Q: What does ωB97M-V//ωB97X-D3(BJ) give for the vapor-phase protolysis MoO₂F₂ + CH₃CH(CH₃)OH -> MoO₂(CH₃CH(CH₃)O)F + HF?
A: The transmission coefficient κ (Eckart tunneling, highest TS, 100 °C) is 1.2, the transmission coefficient κ (Eckart tunneling, highest TS, 200 °C) is 1.1, the transmission coefficient κ (Eckart tunneling, highest TS, 300 °C) is 1.1 and the transmission coefficient κ (Eckart tunneling, highest TS, 400 °C) is 1.1.

Task: estimate the LAK on r2SCAN geometries result for an O atom (bonded to 3 In; 3.51 Å from the defect) at an O vacancy with one H 4.4 Å away (charge +1; as H on metal; the missing O was bonded to 1 In and 2 Ga; the metals nearest to the vacant site are Ga at 2.1 Å, Ga at 2.5 Å, In at 2.7 Å, In at 3.1 Å and Ga at 3.2 Å) in amorphous oxide of In and Ga in the atomic ratio 2:1 (remark: such values missed their lab check; a learned potential made the glass).
Answer: ¹⁷O quadrupolar coupling constant C_Q 5.62 MHz

Q: What does ωB97M-V/SMD//B3LYP-D4 give for the first intermediate in the aqueous cleavage of the Si-Si bond of SiH2(NH2)-SiH3 (a cluster model of silicon-rich nitride) by water (3 further explicit waters, in pure water, associative path; at this point: adduct)?
A: The Wiberg bond index of the Si–Si bond to the leaving group is 0.97, the IAO net charge q(Si) of the central atom is 0.82 e, the IAO-derived partial atomic charge on the Si being displaced is 0.34 e and the Wiberg bond order of the new Si–O bond is 0.55.

Task: estimate the DFT (r2SCAN) result for Mg interstitial migration in IrSi (Pnma, #62) (b is the shortest and c the longest lattice vector).
Answer: Bader charge of Mg in the lowest-energy configuration 1.64 e, magnetic moment of Mg in the lowest-energy state 0 μ_B, defect relaxation volume in the ground state 23.1 Å3, nearest magnesium-iridium separation in the lowest-energy state 2.60 Å and nearest magnesium-silicon separation in the lowest-energy state 2.61 Å

Q: What does DFT (LDA) give for TiO₂:Pb,H (rutile, 1 Pb_Ti + 2 H_i in 16 f.u.) (most stable configuration found, fully relaxed cell, P1 symmetry, parent rutile axes a ≤ b, monodomain response at 0 K and fixed strain) (remark: the same calculation in r2SCAN+rVV10 missed its lab check; the rutile cell can't hold a distortion that may lower it; the gap is narrow, which makes responses unsure; undoped rutile TiO2 comes out much too soft)?
A: The c-axis relative permittivity between −1 and +1 MV/cm is 149, the induced polarization at 1 MV/cm in the stiffer direction along the c axis is 12.04 μC cm⁻², the stored energy density U for a 1 MV/cm field in the less polarizable sense of the c axis is 5.78 J/cm³, the P(1 MV/cm) − P(0) along c in the softer sense is 14.14 μC cm⁻² and the W_st at 1 MV/cm (field along the softer of ±c) is 7.16 J/cm³.

Q: What does RPBE on r2SCAN geometries give for solute Cd atoms in PtAl₂ (Fm3̄m, #225) (Δμ_i ≤ 0 and vacancy E_f ≥ 0 as the only bounds on the rich limits, no limits from other compounds) (remark: the same calculation in r2SCAN missed its lab check)?
A: The activation energy for Al-vacancy-mediated diffusion at equilibrium under Pt-rich conditions, referenced to the most stable site is 1.51 eV and the equilibrium activation energy Q for diffusion via Al vacancies in the Al-rich limit, measured from its lowest-energy site is 3.52 eV.

Q: What does PBEsol ΔSCF on HSE06 geometries give for a Zr atom (bonded to 6 O at 1.99 to 2.79 Å and 1 Cl at 2.50 Å; bonded to the added Cl; 1.5 Å into the orthorhombic Hf0.5Zr0.5O2 from the interface) at an O vacancy with added Cl (charge +1; 0.1 Å into the amorphous SiO2 from the interface) in a stack of o-Hf₀.₅Zr₀.₅O₂(100) on a-SiO₂ (remark: atoms' shifts narrowly missed their lab check; one small model of the interface; the alloy is an ordered stand-in)?
A: The Zr 3d CLS referenced to the mean line inside the orthorhombic Hf₀.₅Zr₀.₅O₂ without the defect is 0.30 eV, the initial-state term of the Zr 3d binding-energy shift relative to the average line in the orthorhombic Hf₀.₅Zr₀.₅O₂ without the defect is 0.26 eV and the final-state part of the Zr 3d CLS vs. the mean line in the interior of defect-free o-Hf₀.₅Zr₀.₅O₂ is 0.04 eV.

Task: estimate the hybrid DFT (HSE06) result for a substitutional Al impurity at the Ge site paired with a substitutional Al impurity at the Ge site in rutile GeO₂ (charge -1, spin 1/2, about Cs symmetry, nucleus: O with 3 Ge at 1.89 to 1.90 Å, 2.66 Å from the atom with the most spin, mean of 2 alike).
Answer: a_iso(¹⁷O) -2.62 MHz, A_dip(¹⁷O) (A∥ = A_iso + 2A_dip) -4.26 MHz, electric quadrupole interaction constant eQV_zz/h of O-17 7.74 MHz, asymmetry of the EFG tensor 0.17, Voronoi spin population of the atom 0.021 electrons and PAW-sphere s spin population of the atom 0.001 electrons

Task: estimate the HSE06 (relaxed in HSE06) result for the F_O defect in amorphous InGaZnO₄ (threefold O site in the pristine host, with Ga at 1.82 Å, Zn at 2.01 Å and In at 2.11 Å) (remark: a learned potential made the glass; not checked against measurements; one site in one model; includes a lasting rearrangement of the glass).
Answer: Fermi level, counted upwards from the conduction band minimum, at which the ion takes two electrons and parts into a neutral O vacancy and a distant ion (charge +1) 0.31 eV

Task: estimate the hybrid DFT (HSE06) result for a substitutional As impurity at the N site paired with H at an interstitial site in GaN (charge 0, spin 1/2, about Cs symmetry, nucleus: N with 4 Ga at 1.90 to 1.96 Å, 1.96 Å from the atom with the most spin, mean of 2 alike) (remark: this charge is never the stable one).
Answer: principal component of A(¹⁴N) with the smallest absolute value 25.4 MHz, nitrogen-14 hyperfine interaction tensor eigenvalue with the middle absolute value 25.4 MHz, largest-magnitude principal value of the ¹⁴N hyperfine tensor 34.5 MHz and core-polarization contribution to the ¹⁴N isotropic hyperfine coupling constant -2.51 MHz

Q: What does r2SCAN on r2SCAN+rVV10 geometries give for intact adsorbed GaMe2Cl on α-cristobalite SiO2(101) with 4.9 single silanols per nm² (coverage 0.61 per nm²)?
A: The ΔE_vac (adsorbate-covered minus adsorbate-free surface) is 0.08 eV.

Q: What does B2GP-PLYP-D3(BJ)//ωB97X-D3(BJ) give for the gas-phase dissociative ionization e⁻ + PCl2(hmds) → PCl(hmds) + Cl⁺ + 2 e⁻ (hmds: bis(trimethylsilyl)amido) (remark: not checked against measurements)?
A: The reaction threshold energy from thermochemistry at 0 K is 16.20 eV.